Calculated properties

At the r²SCAN level, TiSiP (#129) shows a formation energy of -0.70 eV atom⁻¹.
According to r²SCAN, Co$_3$NiPt$_5$ (#44) has a cell volume per atom of 13.6 A^3/atom.